DFT results

WSTe, neutral Te-on-W antisite (Te_W) (12-fold site) in a sheet, calculated in a cell of 36 atoms by r²SCAN -> EA 4.6 eV
TaHf3SiGe in Aem2 by GGA-PBEsol -> density of states within about 0.4 eV of the Fermi energy 0.410 states/eV per atom, isotropic shear modulus μ (Hill approximation) 110.7 GPa, E_Hill 270.7 GPa, Hill-averaged Poisson ratio 0.223, longitudinal wave velocity of the polycrystalline aggregate 4.937 km/s, shear sound speed (polycrystalline) 2.948 km/s
TiHf3C2N2 in P4/mmm, neutral C monovacancy (V_C) (next to 6 Hf), pure-element reservoirs, 32-atom supercell by r²SCAN -> formation energy 2.2 eV
indium gallium antimonide In3GaSb4 in P-4m2, substitutional Ge impurity at the Ga site (Ge_Ga), 1 in every 4 substituted by r²SCAN -> theoretical ε(lowest unoccupied) − ε(highest occupied) 0.000 eV
Nb2Ru6B in Fm-3m, W substituting for Nb, 1 in 8 by optB86b-vdW (remark: doubtful: it includes the strain energy of another functional's geometry) -> energy of substitution 0.7 eV
ScTa3Nb5 intermetallic in Imm2 by r²SCAN -> formation enthalpy 0.1 eV atom⁻¹
tetragonal barium tungstate, substitutional Bi impurity at the W site (Bi_W), 1 in every 4 substituted by r²SCAN (remark: doubtful) -> energy of substitution 9.5 eV
RuRh8 intermetallic in I4/mmm, (1 0 0) surface plane, 4.0 Å thick film by GGA-PBEsol -> specific surface energy 2.8 J/m2
IrNi2Pd3 intermetallic in Amm2 by GGA-PBEsol -> volume 13 Å³/atom
CrCo5 in C2/m, (100) surface, 3.7 Å film by PBEsol+SOC (remark: doubtful) -> density of states within about 0.2 eV of the Fermi energy 1.786 states/eV per atom, maximum spin magnetic moment on a single atom 1.549 μB, magnitude of the largest atomic orbital magnetic moment 0.085 μB
ZrCuGa intermetallic in P-6m2, (11-20) surface plane, 8.3 Å thick film by DFT-LDA -> theoretical band gap Eg 0.0 eV
Ga4Al4Ti4CdLi3 in Fmm2 by r²SCAN -> formation enthalpy -0.3 eV atom⁻¹
Pt3Ti3Ge2Si in Imm2, (1 0 0) surface plane, 4.2 Å thick film by HSE -> theoretical band gap Eg 0.5 eV
magnesium mercury zinc telluride Mg3HgZn2Te6 in P3m1, substitutional Tl impurity at the Hg site (Tl_Hg), 1 in every 4 substituted by r²SCAN -> energy of substitution 0.6 eV
M-fergusonite lutetium niobate, substitutional P impurity at the O site (P_O) (3-fold site), 1 in every 16 substituted by r²SCAN+D3(BJ)-ATM -> theoretical ε(lowest unoccupied) − ε(highest occupied) 0.745 eV
TiNb intermetallic in Pm-3m, (1 1 0) surface plane, 18.2 Å thick film by GGA-PBEsol -> density of states within about 0.2 eV of the Fermi energy 1.790 states/eV per atom
strontium cobalt germanide SrCoGe2 in R-3m, neutral Sr monovacancy (V_Sr), calculated in a cell of 32 atoms by r²SCAN+rVV10 (remark: doubtful) -> total magnetic moment per cell 8.437 μB
titanium germanide Ti2Ge in P-62m by optPBE-vdW -> density of states within about 0.2 eV of the Fermi energy 0.636 states/eV per atom
LuNi intermetallic, (010) slab, roughly 8 Å in thickness, outermost Lu sites occupied by Sc by BEEF-vdW -> E_vac − EF 3.9 eV
Mo3WS4Se4 in P-6m2, neutral Mo monovacancy (V_Mo) (next to 3 S and 3 Se), pure-element reservoirs, 36-atom supercell by r²SCAN+D3(BJ) -> formation energy 6.0 eV
TaRuCo2 intermetallic in I4/mmm, neutral Ta monovacancy (V_Ta), calculated in a cell of 32 atoms by GGA-PBEsol -> density of states within about 0.4 eV of the Fermi energy 1.256 states/eV per atom
potassium manganese trifluoride in Pnma, substitutional Fe impurity at the Mn site (Fe_Mn), 1 in every 8 substituted by GGA-PBEsol (remark: not the ground state) -> total magnetic moment per cell 39 μB, maximum spin magnetic moment on a single atom 4.344 μB
Ga2TeS in P2/m by PET-MAD-S 1.6+D3(BJ) (machine-learned potential) -> formation enthalpy -0.6 eV atom⁻¹
tetragonal germanium oxide, substitutional Ir impurity at the Ge site (Ir_Ge), 1 in every 8 substituted by HISS (remark: doubtful) -> theoretical largest eigenvalue gap in the neighborhood of the Fermi level 2.679 eV; vs experiment: undoped GeO2 (rutile, P42/mnm): band gap 4.68 eV
CuK6Si2O8 in P-1, substitutional P impurity at the O site (P_O) (site 4 of 4), 1 in every 16 substituted by vdW-DF2 (remark: doubtful: the run may have ended in a false, metastable or unconverged electronic or spin state) -> theoretical largest eigenvalue gap in the neighborhood of the Fermi level 1.370 eV, theoretical ε(lowest unoccupied) − ε(highest occupied) 0.000 eV
InClBr2 in P1 by HSE06+D3 -> lattice parameter a 6.627 angstrom, lattice parameter b 6.827 angstrom, lattice parameter c 6.705 angstrom, mass per unit volume 4.125 g/cm^3, average nearest-neighbor distance 2.611 angstrom, mean interlayer distance 6.461 angstrom
Hf2PtSi2 in P4/mbm, (100) surface, 6.3 Å film by HSE -> theoretical band gap Eg 0.4 eV
magnesium yttrium nickel silicide MgYNi2Si2 in P-3m1, (11-20) surface plane, 8.1 Å thick film by DFT-LDA -> E_vac − EF 4.4 eV
Cu4La4S7O in R3m by GW (G0W0 from r²SCAN) -> threshold energy for strong absorption (10 per micrometer) 2.698 eV, reflectance (589 nm) 21.25 %, n(589 nm) 2.711, absorption index k at 589 nm 0.000, n(193 nm) 2.082, absorption index k at 193 nm 1.327
HgCd3Se2Te2 in Amm2 by GAM -> theoretical ε(lowest unoccupied) − ε(highest occupied) 0.016 eV
Sc2GeTe in R-3m, neutral O interstitial, 28-atom cell, from the pure elements by r²SCAN+rVV10 -> formation energy -2.9 eV
tungsten digermanide in I4/mmm, substitutional Cr impurity at the Ge site (Cr_Ge), 1 in every 18 substituted by HISS -> density of states within about 0.4 eV of the Fermi energy 0.190 states/eV per atom, DOS spin polarization near EF 33.58 %, total magnetic moment per cell 2.528 μB, maximum spin magnetic moment on a single atom 3.636 μB